Simulation summary

[DFT-HSE06] InN4Sc2Y (I-4m2), (100) slab, thickness t = 11.6 Å: ionization potential = 4.25 eV
[PBE0@PBE] As2Ga3P (I-4m2), (100) slab, thickness t = 10.0 Å: ionization potential = 5.76 eV
[DFT-r2SCAN] monoclinic ZrO2 (P21/c), (010) surface, 10.5 Å film: ionization potential = 3.77 eV
[HSE06@PBE] hafnium silicate (HfSiO4) (F-43m), (110) slab, thickness t = 8.7 Å: ionization potential = 7.16 eV
[MS2] beta-gallium selenide (P63/mmc), isolated sheet, 4-layer slab: ionization potential = 5.46 eV [experiment: GaSe (phase not stated): ionisation energy = 5.4 eV]
[DFT-r2SCAN] S4SnTi, slab model of the (110) surface, around 8 Å in thickness, indices relative to the ordered structure's axes, outermost S exchanged for Te: ionization potential = 5.75 eV
[DFT-PBEsol] AlAsGa2Sb2 (P3m1), (11-20) slab, thickness t = 4.2 Å: ionization potential = 5.08 eV
[HSE03] Cu2WS4, sheet: ionization potential = 6.29 eV
[DFT (LDA)] BiSbSeTe2 (R3m), sheet, 1 layer (remark: doubtful): ionization potential = 5.76 eV
[PBE+D3(BJ)] In3GaTe2Se2 (Cm), sheet, 2 layers (remark: doubtful): ionization potential = 5.17 eV
[HSE06@PBE] magnesium telluride (MgTe), slab model of the (001) surface, ≈12-Å-thick layer: ionization potential = 5.43 eV
[DFT-PBE] ordered Sn0.5Ge0.5O2 (Pmn21), (100) slab, thickness t = 9.2 Å: ionization potential = 6.47 eV